Computed values

Q: What does vdW-DF-C09 give for InAl5GaP4Sb3 in Cm (remark: doubtful: it includes the strain energy of another functional's geometry)?
A: The energy of mixing from InGa6P4Sb3 and InAl6P4Sb3 in the Cm structure is 6.821 meV/atom.